DFT results

formula & case & functional & remark & shortest bond from adsorbate Si to surface Ni [Å] & shortest bond from adsorbate H to surface Ni [Å] & C-H bond length within the adsorbate [Å] & C-Si bond length within the adsorbate [Å] & longest Si-H bond length within the adsorbate [Å] \\
\hline
SiH3CH3 adsorbed on Ni-terminated δ-Ni2Si(100) (axes b < a < c) precovered with 22.9 Ni per nm² & 1.05 nm² cell & rev-vdW-DF2 & an adsorbed state may be short-lived; it may split as it lands & 2.32 & 1.50 & 1.10 & 1.89 & 1.86 \\